First-principles data

Calculations on HfWCN (space group P3m1) with PET-OMAD-S (machine-learned potential) yield a cell volume per atom of 11.0 Å³/atom.